Calculated properties

r²SCAN gives Ga3AlN4 (Pmn21) a density of 5.45 g/cm³, an energy above competing phases of 2 meV/atom and a cohesive energy of 4.80 eV/atom.
r²SCAN gives Hf3Ti2TaN6 (C2/m) a density of 11.52 g/cm³, an energy above competing phases of 79 meV/atom, a cohesive energy of 7.18 eV/atom and a states at Fermi level of 0.40 per eV per atom.
r2SCAN+rVV10 predicts that PtHfS4 (R-3m) has a density of 6.54 g/cm³, an energy above competing phases of 14 meV/atom and a cohesive energy of 5.30 eV/atom.
r2SCAN+U predicts that CuPtO2 (Pmna) has a density of 10.14 g/cm³ and an energy above competing phases of 30 meV/atom.
r²SCAN gives Y6C2O2N (C2/m) a density of 5.44 g/cm³, an energy above competing phases of 15 meV/atom, a cohesive energy of 6.36 eV/atom and a states at Fermi level of 0.21 per eV per atom.
r2SCAN+rVV10 predicts that Pt7Hf6SnS28 (R-3) has a density of 6.42 g/cm³, an energy above competing phases of 25 meV/atom and a cohesive energy of 5.12 eV/atom.
r²SCAN predicts that Na2Sb5O12 (R3) has a density of 5.44 g/cm³, an energy above competing phases of 115 meV/atom, a cohesive energy of 4.11 eV/atom and a states at Fermi level of 0.43 per eV per atom.
rev-vdW-DF2 gives InAsSe (Pnma) a density of 5.52 g/cm³ and an energy above competing phases of 35 meV/atom.
r²SCAN gives RbBa3Ca12Nb16O48 (Pmmm) a density of 5.31 g/cm³, an energy above competing phases of 55 meV/atom, a cohesive energy of 6.43 eV/atom and a states at Fermi level of 0.29 per eV per atom.
r²SCAN gives Hf3Sn (P63/mmc) a density of 12.65 g/cm³, an energy above competing phases of 36 meV/atom, a cohesive energy of 5.84 eV/atom and a states at Fermi level of 0.68 per eV per atom.
r²SCAN gives ordered AgGa0.5Al0.5Te2 (I-42m) a density of 5.56 g/cm³, an energy above competing phases of 32 meV/atom and a cohesive energy of 3.01 eV/atom.
r²SCAN predicts that Sb2O3 (Fd-3m) has a density of 5.37 g/cm³ and a cohesive energy of 4.13 eV/atom. In the lab, Sb2O3 (Fd-3m) shows a density of 5.5 g/cm³ (senarmontite, 298 K). In the lab, Sb2O3 (phase not stated) shows a cohesive energy of 4.14 eV per atom (heats of formation).
r²SCAN predicts that PrNiSi (I41md) has a density of 6.36 g/cm³, an energy above competing phases of -9 meV/atom and a states at Fermi level of 0.79 per eV per atom.
r2SCAN+U predicts that Li2ZnTiO4 (C2/m) (treated as non-magnetic) has a density of 4.33 g/cm³.
r²SCAN gives Sn4WO11 (P-1) a density of 7.23 g/cm³, an energy above competing phases of 27 meV/atom and a cohesive energy of 5.22 eV/atom.
r²SCAN predicts that ScTiRuRh (F-43m) has a density of 8.01 g/cm³, an energy above competing phases of 103 meV/atom, a cohesive energy of 5.95 eV/atom and a states at Fermi level of 0.27 per eV per atom.